Calculated properties

Formula & Symmetry & System & Method & Remark & Result \\
\hline
cation-deficient wurtzite Al0.75Sc0.25N with 6.25% of cation sites vacant to compensate Zr on 18.8% of cation sites & - & zero external stress, random alloy modelled by one Al24Sc12Zr9N48 SQS & r²SCAN+rVV10 & not checked against measurements & a-axis lattice constant 3.424 Å; c lattice parameter 4.675 Å \\
clean monoclinic HfO2(-111) surface & - & C atom (bonded to 3 H and C; 2.2 Å above the adsorbate-free surface's top heavy atom; one of 2 alike) of intact adsorbed GaEt3, coverage 0.76 × 10¹⁴ cm⁻² & r²SCAN on r²SCAN+rVV10 geometries & - & ground-state partial charge on C from Bader analysis 0.05 e; final-state Bader charge of C, including the core-hole charge -1.08 e; Bader electrons gained by the adsorbate upon core-hole creation (overestimates the charge transfer) 0.09; max–min spread in initial-state C 1s chemical shifts among like atoms 0.08 eV \\
sphalerite (ZnS) & - & vacant S site, most stable geometry for each charge state & hybrid DFT (HSE06) & not checked against measurements & relaxation volume ΔV_rel of the +2 charge state, Fermi energy at the valence band edge 21.7 Å^3; relaxation volume at charge +2, Fermi level at the bottom of the conduction band 42.0 Å^3; strain derivative of the defect formation energy, dE_f/dε, for biaxial tension in the (001) plane, q = +2, EF at the VBM -84 meV/%; strain coefficient of the formation energy for uniaxial stress along [110], tension positive, charge state q = +2, EF = VBM -43 meV/% \\
amorphous In-Ga-Zn oxide (In:Ga:Zn = 2:1:1) & - & Ga atom (neighbours O at 1.78, 1.80 and 1.85 Å; nearest metal In at 3.04 Å; 2.18 Å from the defect) at an O vacancy (charge +1; the missing O was bonded to 3 In and 1 Ga; nearest metals In at 1.9 Å, Ga at 2.2 Å, In at 2.7 Å, In at 3.4 Å and In at 3.6 Å) & DFT (r2SCAN) & not checked against measurements; a learned potential made the glass; this method's Ga and In couplings were 30 to 70% too small in two measured radicals; the isotropic part lacks core polarization; this form is never the stable one in HSE06 & Fermi contact term of the ⁶⁹Ga nucleus 546 MHz; ⁶⁹Ga principal HFCC (smallest in magnitude) 504 MHz; ⁶⁹Ga hyperfine principal value (intermediate in magnitude) 505 MHz; ⁶⁹Ga HFC tensor principal value of greatest magnitude 630 MHz \\
2H-WSe2 & P6_3/mmc & H at the Se position & hybrid DFT (HSE06) & - & nearest-neighbour H–W distance, charge state 0 2.03 Å; off-centre displacement of the H atom at charge 0 0.74 Å; nearest-neighbour H–W distance, charge state -1 2.04 Å; off-centre displacement of the H atom at charge -1 0.77 Å \\
regular indium–oxygen bond near the interface of amorphous SiO2 deposited on amorphous InGaZnO4 (model 2) & - & 0.2 Å into the amorphous SiO2 from interface 2, total charge 0, reaction: In-O + H2 → In-H + H-O & r²SCAN + transition-state theory with a kT/h prefactor & one path at one site in one model; may include a change elsewhere in the stack; not checked against measurements & lg(kf/s⁻¹), ZPE-corrected, at 125 °C -4.5; lg(kf/s⁻¹), ZPE-corrected, at 400 °C 2.8 \\
amorphous GaZnO_x (Ga/Zn = 1/5) & - & O atom (neighbours Zn at 1.92 Å (which has 4 O), Zn at 1.97 Å (4 O), Ga at 1.99 Å (5 O), Zn at 2.08 Å (4 O)), pristine, quenched model 1 & DFT (r2SCAN) & not checked against measurements; a learned potential made the glass & initial-state O 1s core-level shift (CLS) from the mean O binding energy in the defect-free film -0.09 eV \\
Mo(NMe2)4 adsorbed on α-cristobalite SiO2(101) with 2.4 OSiMe3 and 2.4 OH per nm² & - & non-dissociative adsorption, θ = 0.61 nm⁻² & r²SCAN+rVV10 & one of several forms of this termination & total Bader charge summed over the adsorbate atoms, net of nuclear charge 0.01 e; vacuum level shift upon adsorption 0.00 eV \\